When an ultrathin sheet of Ga8Te3Se5 is calculated with r²SCAN (remark: doubtful), the ionization potential is 5.82 eV. When the (110) face of FeAsTe in P21/c (film 8.2 angstroms in thickness) is calculated with r²SCAN, the ionization potential is 4.69 eV. When the (001) face of NaInSi2O6 pyroxene (film 7.7 angstroms in thickness) is calculated with r²SCAN, the ionization potential is 5.91 eV. We ran DFT-LDA on an ultrathin sheet of Hf2Pt2S3Se5 (remark: doubtful) and found that its ionization potential is 5.70 eV.